Calculated properties

## monoclinic ScAl₃N₄(010) [wurtzite (11-20)]/cubic HfO₂(110) junction
r2SCAN+rVV10 results
work of separation W_sep: 1.99 J m⁻²
shortest film–substrate distance: 1.78 angstrom
potential step due to the interface dipole: 0.58 eV

## Cu(100)/GaS monolayer
r2SCAN+rVV10 with HSE06 band edges results
remark: this method failed a lab check: a barrier's change between two contacts, against spectra
electron barrier height: 0.584 eV
hole barrier height: 2.691 eV

## tetragonal Nb₅Se₄(110)/tetragonal Si₃Ge(210) [diamond structure (310)] junction
r2SCAN+rVV10 results
shortest film–substrate distance: 2.57 angstrom
potential step due to the interface dipole: -0.98 eV

## cubic NdS(100)/cubic CdSe(100) junction
r2SCAN+rVV10 results
shortest film–substrate distance: 2.90 angstrom
potential step due to the interface dipole: -1.65 eV